Computed values

When P_In near the Al2O3/In-terminated InP(001) interface (0.4 Å into the InP from interface 1, the upper cation-terminated (001) face of InP against Al2O3, site bonded to 3 O + 2 P) is calculated with TASK (remark: one site in one model; a metastable level in HSE06; a charge may be bound only by the small cell; the same calculation in HSE06 missed its lab check), the (+1/0) charge transition level above the VBM of InP is 0.56 eV and the (0/-1) charge transition level above the VBM of InP is 1.47 eV.

We ran HISS on interstitial H near the HfO2/In-terminated InP(001) interface (6.2 Å into the InP from interface 2, the lower cation-terminated (001) face of InP against HfO2, bonded to 1 P at charge +1, bonded to 1 In at charge -1) (remark: one site in one model; a metastable level in HSE06; its depth differs with its charge; the same calculation in HSE06 missed its lab check) and found that its (0/-1) charge transition level above the VBM of InP is 1.13 eV.